DFT results

the PtSeS/WSSe vdW heterojunction was studied in r²SCAN+rVV10 with HSE06 band edges, where its CBM of the top layer relative to the bottom layer equals -1.19 eV.

Within r²SCAN+rVV10 with HSE06 band edges, hexagonal AlB2(0001) on a cubic AlP(110) substrate (remark: this method failed a lab check: a barrier's change between two metals on one substrate) is found to have an n-SBH of 0.616 eV and a p-SBH of 1.65 eV.

Within r2SCAN meta-GGA, a TaV gate on SiO2 (remark: a learned potential made the glass) is found to have an effective work function of 4.15 eV, a work function of the separated electrode of 3.93 eV and an unrelaxed Wad of 2.38 J m⁻².

Within r²SCAN+rVV10, the tetragonal Mo5Si3(101)/rhombohedral SbI3(10-11) interface (remark: this method failed a lab check: work of separation) is found to have an interfacial work of separation of 1.68 J m⁻².

Al0.5625Ga0.4375As/In0.125Al0.75Ga0.125As on GaAs(001) was studied in HSE06 + SOC, where its CBM of the second layer relative to the first layer equals -0.132 eV, its VBM of the first layer relative to the second layer equals 0.0432 eV, its calculated energy gap of the first layer equals 1.96 eV and its calculated energy gap of the second layer equals 1.87 eV.

Within r²SCAN+rVV10 with HSE06 band edges, F-43m ZnS(110) on Fd-3m C(110) is found to have a VBM of the film relative to the substrate of -0.630 eV and a CBM of the film relative to the substrate of -2.53 eV.

Within r²SCAN+rVV10, 2L-TiOCl (remark: this method failed a lab check: normal stiffness) is found to have an out-of-plane interlayer stiffness of 41.1 GPa/nm.

the trirutile MgSb2O6(001)/tetragonal Ba2SnO4(001) interface, coincidence cell 2 was studied in r²SCAN+rVV10, where its interfacial work of separation equals 1.20 J m⁻², its smallest cross-interface atomic separation equals 1.92 Å and its interface dipole potential step ΔV equals 3.36 eV.

Within r2SCAN meta-GGA, Ti3N2 (space group R-3c) is found to have a total magnetic moment per atom of 0.0 μB per atom.

the cubic ScS(100)/cubic SrO(100) interface was studied in r²SCAN+rVV10 (remark: this method failed a lab check: work of separation), where its interfacial work of separation equals 1.24 J m⁻².

the monoclinic Nb2Se(001)/hexagonal BeO(10-10) interface was studied in r²SCAN+rVV10 (remark: this method failed a lab check: work of separation), where its interfacial work of separation equals 0.647 J m⁻².

tetragonal TiAlN2(001) [rock salt (100)] on a monoclinic ScNbO4(110) substrate was studied in r²SCAN+rVV10 with HSE06 band edges (remark: this method failed a lab check: a barrier's change between two metals on one substrate), where its n-SBH equals 1.08 eV and its p-SBH equals 4.05 eV.

R32 Ga7Te10(01-12) on I-42d CuGaS2(110) was studied in r²SCAN+rVV10 with HSE06 band edges, where its VBM of the film relative to the substrate equals 0.264 eV and its CBM of the film relative to the substrate equals -0.432 eV.

Within r²SCAN+U, the (11-1) surface of NiTeO4 (space group P21/c) is found to have an IP of 7.6 eV.

the rhombohedral RbNdSe2(0001)/trigonal ZrS2(0001) interface was studied in r²SCAN+rVV10, where its interfacial work of separation equals 0.402 J m⁻², its smallest cross-interface atomic separation equals 3.25 Å and its interface dipole potential step ΔV equals -3.59 eV.

Within r²SCAN+rVV10, Fm-3m K2SnCl6(100) on P42/mnm SnO2(100), fit 2 is found to have an interfacial work of separation of 0.321 J m⁻², a smallest cross-interface atomic separation of 2.54 Å and an interface dipole potential step ΔV of -1.71 eV.

the hexagonal SrAs(10-10)/orthorhombic RuSb2(010) interface was studied in r²SCAN+rVV10, where its interfacial work of separation equals 1.14 J m⁻², its smallest cross-interface atomic separation equals 2.66 Å and its interface dipole potential step ΔV equals -2.27 eV.

Within r2SCAN meta-GGA, ZrSi on CdS(0001) is found to have a specific interface energy γi of -0.473 J m⁻².

Within r2SCAN meta-GGA, Ga7Co2Mg3 (space group No. 15) is found to have a work of adhesion Wad on Mg(0001) (r2SCAN) of 1.44 J m⁻².

P42/mnm MoO2(101) on Cmc21 Zn2PN3(100), fit 2 was studied in r²SCAN+rVV10 (remark: this method failed a lab check: work of separation), where its interfacial work of separation equals 1.97 J m⁻².

Within r²SCAN with HSE06 band edges, a Bi3Sr gate on HfO2 (remark: a learned potential made the glass; doubtful) is found to have a p-SBH of 4.32 eV.

Within r²SCAN+rVV10, the 3C-Ag(100)/cubic SrSe(100) interface (remark: this method failed a lab check: work of separation) is found to have an interfacial work of separation of 0.766 J m⁻².

P-6m2 MoP(10-11) on I4/mcm TlSe(211) was studied in r²SCAN+rVV10 (remark: this method failed a lab check: work of separation), where its interfacial work of separation equals 2.23 J m⁻².

Within a dielectric-dependent hybrid + SOC, the β-(AlxGa1−x)2O3 (x = 0.625)–β-AlInxGa1−xO3 (x = 0.25) heterointerface (substrate: β-AlIn0.25Ga0.75O3(010)) (remark: this method failed a lab check: barrier for holes) is found to have a VBM of the first layer relative to the second layer of 0.0172 eV.

Within r²SCAN+rVV10, the hexagonal PtSn(10-10)/cubic GaAs(110) interface (remark: this method failed a lab check: work of separation) is found to have an interfacial work of separation of 1.52 J m⁻².

Pnma Sb2Se3(100) on F-43m ZnSe(110) was studied in r²SCAN+rVV10, where its interfacial work of separation equals 0.291 J m⁻², its smallest cross-interface atomic separation equals 2.65 Å and its interface dipole potential step ΔV equals -0.825 eV.

the β-AlxIn1−xGaO3 (x = 0.75)–β-AlxIn1−xGaO3 (x = 0.5) heterointerface (substrate: β-Al0.5In0.5GaO3(010)) was studied in a dielectric-dependent hybrid + SOC, where its CBM of the second layer relative to the first layer equals -0.510 eV, its calculated energy gap of the first layer equals 5.34 eV and its calculated energy gap of the second layer equals 4.68 eV.

tetragonal zirconia-type HfO2(101) with a CuAu(101) overlayer was studied in r²SCAN+rVV10 (remark: this method failed a lab check: a work of adhesion's change between two substrates), where its interfacial work of separation equals 0.830 J m⁻², its Wad (capped at 2γ_metal) equals 0.835 J m⁻² and its contact angle equals 114 deg.

Within r²SCAN+rVV10 with HSE06 band edges, I4/mmm In(101) on Pnma NdBO3(011), fit 3 (remark: this method failed a lab check: a barrier's change between two metals on one substrate; 4f levels left out) is found to have an n-SBH of 2.78 eV and a p-SBH of 3.65 eV.

the rhombohedral SmSI(0001)/tetragonal CuInS2(110) heterojunction was studied in r²SCAN+rVV10 with HSE06 band edges (remark: 4f levels left out), where its VBM of the film relative to the substrate equals -1.29 eV and its CBM of the film relative to the substrate equals 0.701 eV.

the wolframite-type ZnWO4(010)/quartz-type AlAsO4(01-12) interface was studied in r²SCAN+rVV10, where its smallest cross-interface atomic separation equals 1.82 Å.

Within r²SCAN+rVV10, the cubic NaF(100)/tetragonal Zr3GeO8(001) interface is found to have an interfacial work of separation of 0.518 J m⁻², a smallest cross-interface atomic separation of 2.14 Å and an interface dipole potential step ΔV of -1.89 eV.